DFT results

## FHInN [P2$_1$, no. 4]
HSE06+D3 results
calculated minimum direct band gap: 2.47 eV
ρ: 5.26 g/cm³

## O$_4$Sc$_3$ [Cmcm, no. 63], (1 3 0) surface
r2SCAN results
surface energy: 1.29 J/m2

## Cd$_3$O$_5$Si [P4$_2$/mcm, no. 132], (1 1 0) surface
r2SCAN results
surface energy: 0.75 J/m2

## C15 Cr$_2$Nb
r2SCAN results
enthalpy of formation: 0.15 eV per atom
experimental value: formation enthalpy -5 kcal/mol, or -0.0723 eV/atom (298 K)

## Ru$_3$SiY$_2$ [R$\bar{3}$m, no. 166]
PBEsol results
enthalpy of formation: -0.53 eV per atom

## BiGeISe$_2$ [P6$_3$mc, no. 186]
r2SCAN+D4 results
area-normalized exfoliation energy: 12.8 meV/Å²

## In$_{31}$MoSn$_{16}$Te$_{16}$ [P2, no. 3]
r2SCAN+rVV10 results
shear modulus: 16 GPa
Young's modulus: 42 GPa

## Sr3Al3Ge2SbO14 [P321], (10-10) surface
r2SCAN results
VBM depth below vacuum: 6.24 eV